Calculated properties

r²SCAN run on Ga5Al2P3Sb4 (space group R3m) finished: unit-cell parameter a = 4.142 Å, c-axis length = 71.06 Å, crystal density = 4.636 g/cm^3, average distance from each atom to its closest neighbor = 2.479 Å, shortest bond length from Sb to its first coordination sphere = 2.583 Å, distance from Sb to its farthest first-shell neighbor = 2.656 Å
GGA-PBEsol run on monoclinic Mg2CoCu3O6 (space group No. 6), ↑↑ spin arrangement finished: unit-cell parameter a = 3.107 Å, unit-cell parameter b = 4.026 Å, c-axis length = 9.300 Å, crystal density = 5.638 g/cm^3, average distance from each atom to its closest neighbor = 1.938 Å
GGA-PBEsol run on UCo6Ge6 (space group P6/mmm) finished: unit-cell parameter a = 5.024 Å, c-axis length = 7.806 Å, crystal density = 9.997 g/cm^3, average distance from each atom to its closest neighbor = 2.444 Å, shortest bond length from Co to its first coordination sphere = 2.424 Å, distance from Co to its farthest first-shell neighbor = 2.619 Å
rVV10 run on monoclinic AlGa3Sn4S4 (space group No. 6) (remark: doubtful: the cell's symmetry or starting geometry may have kept it from a lower structure) finished: unit-cell parameter a = 6.234 Å, unit-cell parameter b = 3.555 Å, c-axis length = 14.09 Å, crystal density = 4.515 g/cm^3, average distance from each atom to its closest neighbor = 2.475 Å, β (conventional cell) = 98.72 degrees